First-principles data

Ni9Al2Si in No. 123 by DFT (r2SCAN) => shear modulus G 106 GPa, E 273 GPa, Poisson's ratio 0.29, crystallographic density Dx 7.84 g/cc, bulk modulus under hydrostatic loading 213 GPa, universal anisotropy index A^U 0.98
rubidium tin trichloride (RbSnCl3) in No. 62 by r2SCAN+rVV10 => atomic volume 29 Å^3/atom
CdNpMoO6 in No. 102 by DFT (r2SCAN) => energy above hull (E_hull) 137 meV/atom, crystal binding energy relative to isolated atoms 5.51 eV per atom, crystallographic density Dx 7.42 g/cc, E_form (SOC) -2.385 eV per atom
Ti11O18 in No. 1 by r2SCAN+U => ratio of bulk modulus to shear modulus 2.39, longitudinal speed of sound 7.93 km/s, transverse acoustic velocity 4.11 km/s, average sound velocity 4.60 km/s, characteristic Debye temperature Θ 616 K, glass limit of κ_lat 1.8 W m⁻¹ K⁻¹
La6MgGe2S14 in No. 143 by DFT (r2SCAN) => La 5d electron count per atom (filled states) 1.7, La 4f electron count per atom (filled states) 0.2, barycentre of the filled part of the La 4f band referenced to the valence band edge Ev -1.38 eV, Ge 4s electron count per atom (filled states) 1.2, barycentre of the filled part of the Ge 4s band referenced to the valence band edge Ev -9.97 eV, Ge 4p electron count per atom (filled states) 2.2
PdCu2Au in No. 123 by DFT (r2SCAN) => CIE L* 83, a* coordinate in CIELAB color space 0.00, colour coordinate b* 6, chroma C* 6
NiRhZn6 in No. 69 by DFT (r2SCAN) => ρ × λ (worst axis) 13.8 ×10⁻¹⁶ Ω m²
CaMn4Se8 in No. 166 by DFT (r2SCAN) => μ0M 0.50 T, spin polarization at the Fermi level 100 %